Computed values

Crystal  Symmetry  Case  Method  Remark  Result
monoclinic Ir$_2$CoAl$_3$  C2/m  under uniaxial strain of +1.2% in the [010] direction  DFT (PBE)  doubtful  density of states within about 0.4 eV of the Fermi energy 0.338 states/eV per atom; spin polarisation near the Fermi level 8.47 %
Ta5WN6  R3  at 6 GPa  PET-OMAD-S (machine-learned potential)  -  cell volume per atom 12.3 Å^3/atom